Computed values

| formula | case | method | remark | result |
|---|---|---|---|---|
| tetragonal magnesium difluoride | Cr-on-Mg substitution (Cr_Mg) | DFT-HSE06 | this charge state isn't settled | distance from the Cr atom to its nearest neighbour, F (charge +2) 1.80 Å; displacement of the Cr atom from the lattice site (charge +2) 0.00 Å; distance from the Cr atom to its nearest neighbour, F (charge -1) 2.11 Å; displacement of the Cr atom from the lattice site (charge -1) 0.00 Å |
| fluorite calcium difluoride | Cr-on-Ca substitution (Cr_Ca) | DD-RSH-CAM | this charge state isn't settled | distance from the Cr atom to its nearest neighbour, F (charge -4) 2.81 Å; displacement of the Cr atom from the lattice site (charge -4) 0.67 Å |